Computed values

splitting of chemisorbed CHOH into adsorbed COH and a hydrogen adatom on Al-terminated Ni$_2$Al$_3$(10-11) was studied in harmonic transition-state theory on RPBE//rev-vdW-DF2, where its log10 of the forward rate constant in s⁻¹ (200 °C) equals -0.2, its log10 of the forward rate constant in s⁻¹ (300 °C) equals 2.3, its log10 of the forward rate constant in s⁻¹ (400 °C) equals 4.0 and its log10 of the backward rate constant in s⁻¹ (300 °C, per site at unit coverages) equals 0.7.

gaseous AlMe2(OCH2CF3) (name: dimethyl(2,2,2-trifluoroethoxo)aluminium) was studied in binary-encounter-Bethe (BEB) theory on G0W0 levels//ωB97X-D3(BJ) (remark: this method missed its lab check), where its peak total electron-impact ionization cross section equals 18.0 Å².

Within r²SCAN, amorphous AlN with one added Rh atom (charge +1, mean over cells' lowest sites) (remark: this method missed its lab check; a learned potential made the glass) is found to have a distance from Rh to its nearest atom of 2.05 Å.

Within HISS, oxygen vacancy near the interface of (0001)-oriented GaN with HfO$_2$ (3.3 Å into the amorphous HfO2 from interface 1, the Ga face, (0001), of GaN against HfO2, at a site bonded to 4 Hf) (remark: one site in one model; a metastable level in HSE06; not converged with the cell's size; the same calculation in HSE06 missed its lab check) is found to have a transition level above valence band of GaN (+1/0) of 3.33 eV.

gaseous Ni(CO)3(OH2) (name: aquatricarbonylnickel) was studied in binary-encounter-Bethe (BEB) theory on G0W0 levels//ωB97X-D3(BJ) (remark: not checked against measurements), where its total electron-impact ionization cross section at 8 eV equals 0.0419 Å², its total electron-impact ionization cross section at 10 eV equals 0.558 Å², its total electron-impact ionization cross section at 12 eV equals 1.11 Å², its total electron-impact ionization cross section at 15 eV equals 1.91 Å², its total electron-impact ionization cross section at 20 eV equals 4.50 Å² and its total electron-impact ionization cross section at 30 eV equals 9.16 Å².

A nearest-neighbor $\mathrm{Ge_{Ga}}$–$\mathrm{v_{N}}$ pair in wurtzite GaN (charge +1, spin 1/2, about C3v symmetry, nucleus: N with 4 Ga at 1.94 to 1.95 Å, 4.93 Å from the atom with the most spin, mean of 3 alike) was studied in DD-PBE0 on HSE06 geometries, where its isotropic ¹⁴N hyperfine coupling a equals 15.2 MHz, its axial ¹⁴N hyperfine coupling b (A∥ = a + 2b) equals 1.91 MHz, its quadrupole coupling eQVzz/h of ¹⁴N equals 0.42 MHz and its net spin on the atom (in its Voronoi cell) equals 0.041 electrons.

Within harmonic transition-state theory on r2SCAN+rVV10//rev-vdW-DF2, the reaction AlH(hfac)* → Al(hfac)* + H* on Ir(111) (hfac: hexafluoroacetylacetonate) (remark: the same calculation in rev-vdW-DF2 missed its lab check on barriers; no saddle was found on the path) is found to have a log10 of the backward rate constant in s⁻¹ (300 °C, per site at unit coverages) of 13.1.

Within r2SCAN-D4//ωB97X-D3(BJ), the gas-phase protolysis Mo(CH3O)Cl4 + CH3OH → Mo(CH3O)2Cl3 + HCl (remark: the same calculation in ωB97M-V missed its lab check on activation energies; the saddle lies below the separated products) is found to have an activation enthalpy at 298 K (from separated reactants, doublet path) of -29.2 kJ/mol.